* Ca8Pd5AuZn2 (Fmm2), Fmm2 order with 50% unlike pairs: SevenNet-l3i5 (machine-learned potential) configurational energy relative to the ordered Fmm2 structure containing 33% unlike pairs 10.43 meV per atom